First-principles data

Within EV93, the (11-20) surface of BeZn4S3Te2 in R3m (5.9 Å film) is found to have an EA of 3.1 eV.
Within r2SCAN+rVV10, trigonal ScCoZn in P31m, trigonal is found to have an electronic DOS in a window of about ±0.4 eV centered on the Fermi energy of 0.729 states/eV per atom.
a (110)-oriented tetragonal Hf3RuPd2 surface in P4/mmm, tetragonal (t_film = 9.0 Å) was studied in PET-OMat-S (machine-learned potential), where its surface energy γ equals 1.5 J m⁻².
A neutral Li interstitial in Sr2TiCrO6 in Fm-3m (40-atom cell) was studied in r2SCAN meta-GGA, where its electronic DOS in a window of about ±0.4 eV centered on the Fermi energy equals 0.265 states/eV per atom, its spin polarization around the Fermi energy equals 99.97 %, its net spin magnetic moment per cell equals 9 Bohr magnetons and its max. atomic spin moment ms equals 2.187 Bohr magnetons.
Within r2SCAN meta-GGA, a neutral S monovacancy (site 1 of 3) in monoclinic Ba2SiS4 in P21/m, monoclinic (28 atoms per supercell, pure elements as reference) is found to have a defect formation energy of 3.3 eV.
Within HSE06 hybrid DFT, a neutral O vacancy (site 3 of 4) in Cs2V5O13 in I4mm (40-atom cell, from the pure elements) (remark: doubtful: it includes the strain energy of another functional's geometry) is found to have a defect formation energy of 3.3 eV.
Within rVV10, substitutional P on the Te site (site 4 of 5) in trigonal Pt5S2Se3Te5 in P3m1, trigonal (1 out of 15) is found to have a substitution energy E_sub of 0.3 eV.
Within r2SCAN+rVV10, tetragonal NiCu2Si in I-4m2, tetragonal is found to have an electronic DOS in a window of about ±0.2 eV centered on the Fermi energy of 0.395 states/eV per atom and an average Fermi velocity of 7.357 10⁵ m/s.
A neutral Rh monovacancy in tetragonal RhPtCu2 in P4/mmm, tetragonal (32 atoms/cell) was studied in DFT (PBEsol), where its electronic DOS in a window of about ±0.4 eV centered on the Fermi energy equals 1.315 states/eV per atom.
Within rev-vdW-DF2, a sheet of alpha-SnO in P4/nmm (2 layers) is found to have an energy of cleavage of 0.4 J m⁻².
Within rVV10, a neutral Sn monovacancy (site 1 of 2) in rhombohedral Sn3Se4 in R-3m, rhombohedral (28 atoms/cell) is found to have an electronic DOS in a window of about ±0.4 eV centered on the Fermi energy of 0.502 states/eV per atom.
C15 ZrMo2 was studied in DFT-LDA, where its electronic DOS in a window of about ±0.4 eV centered on the Fermi energy equals 0.651 states/eV per atom.
Within DFT (PBEsol), the (010) surface of MoInO4 in Cmmm (10.2 Å film) (remark: doubtful: the cell isn't fully relaxed) is found to have a calculated E_gap of 0.0 eV.
Within HISS, a (10-10)-oriented hexagonal MnGe surface in P6/mmm, hexagonal (t_film = 7.2 Å) is found to have a magnetization M of 1.9 μB/atom.
Within HSE12s, a (010)-oriented monoclinic FeIr5 surface in Cm, monoclinic (t_film = 5.4 Å) is found to have a magnetization M of 1.2 μB/atom.
Within PET-OMat-S (machine-learned potential), hexagonal Ta3NbC2N2 in P-6m2, hexagonal is found to have a V/N of 11 Å3/atom.
Within r2SCAN meta-GGA, triclinic Pd4PtNiGe3 in P1, triclinic is found to have an electronic DOS in a window of about ±0.4 eV centered on the Fermi energy of 0.254 states/eV per atom.
monoclinic Ag2SbTe2Se in Cm, monoclinic was studied in r2SCAN meta-GGA, where its electronic DOS in a window of about ±0.4 eV centered on the Fermi energy equals 0.581 states/eV per atom.
Within HSE06 hybrid DFT, a (010)-oriented triclinic InSb2Se surface in P-1, triclinic (t_film = 7.0 Å) is found to have an ionisation energy of 5.0 eV.
Within HSE06 hybrid DFT, CsZn4P2As in P4/mmm is found to have a calculated widest DOS gap near the Fermi level EF of 0.889 eV and a calculated HOMO-LUMO energy gap ΔEHL of 0.889 eV.
Within HSE06 hybrid DFT, the (10-10) surface of SrNiSi2 in R-3m (6.7 Å film) (remark: doubtful) is found to have an electronic DOS in a window of about ±0.2 eV centered on the Fermi energy of 0.406 states/eV per atom.
trigonal WTiC2 in P31m, trigonal was studied in r2SCAN meta-GGA, where its unit-cell parameter a equals 5.195 Å and its c lattice constant equals 5.778 Å.
Within r2SCAN meta-GGA, monoclinic K2NaLiPbO4 in Cm, monoclinic is found to have a V/N of 15 Å3/atom.
The (100) surface of SrLaNiO4 in I4mm (5.7 Å film) was studied in r2SCAN meta-GGA, where its electronic DOS in a window of about ±0.2 eV centered on the Fermi energy equals 0.202 states/eV per atom, its spin polarization around the Fermi energy equals -4.28 % and its max. atomic spin moment ms equals 1.343 Bohr magnetons.
Within r2SCAN meta-GGA, substitutional Ag on the Ga site (site 1 of 3) in rhombohedral Ga7Te10 in R32, rhombohedral (1 out of 14) (remark: doubtful) is found to have a net spin magnetic moment per cell of 0.454 Bohr magnetons and a max. atomic spin moment ms of 0.047 Bohr magnetons.
Ca substituting for Mg (site 1 of 2) in Mg3WPt12 in P4/mmm (1 in 6) was studied in DFT (PBEsol), where its electronic DOS in a window of about ±0.4 eV centered on the Fermi energy equals 0.673 states/eV per atom.
A neutral Nb-on-Ge antisite (next to 3 Nb and 6 Pd) in NbPdGe in P-62m (27-atom cell, from the pure elements) was studied in HSE06 hybrid DFT (remark: doubtful: it includes the strain energy of another functional's geometry), where its defect formation energy equals 2.5 eV.
Substitutional K on the Cs site in triclinic CsHIF7 in P-1, triclinic (1 out of 4) was studied in HSE06 hybrid DFT, where its unit-cell parameter a equals 5.536 Å, its lattice parameter b equals 8.340 Å, its c lattice constant equals 8.702 Å, its average distance from the impurity site to the 16 nearest atoms equals 3.258 Å and its per-atom volume change ΔV/V0 equals -2.505 %.
Within DFT (PBEsol), substitutional Li on the Ru site in WC-type RuB (1 out of 18) is found to have a substitution energy E_sub of 2.4 eV.
Within PET-OMat-S (machine-learned potential), triclinic Hf4Co2SnSb in P-1, triclinic is found to have a Hill-averaged shear modulus GH of 45.97 GPa, a polycrystalline Young's modulus (Hill) of 121.6 GPa, a highest Γ-point phonon frequency of the simulation cell of 240.5 cm-1, a ΔE_mix vs. P21/m Hf2CoSn and P21/m Hf2CoSb of 2.815 meV/atom, a polycrystalline Poisson's ratio ν (Hill average) of 0.322 and a vL (polycrystal) of 3.927 km/s.
A neutral H monovacancy in tetragonal SrBeAsH in P4/nmm, tetragonal (32 atoms per supercell, pure elements as reference) was studied in r2SCAN+rVV10 (remark: doubtful: it includes the strain energy of another functional's geometry), where its defect formation energy equals 1.6 eV.
Within r2SCAN meta-GGA, a neutral N vacancy (site 1 of 3) in VW5N6 in P-6m2 (48-atom cell) is found to have a mean outward relaxation of the nearest neighbours around the defect of -0.048 Å and a maximum atomic displacement in the host lattice of 0.100 Å.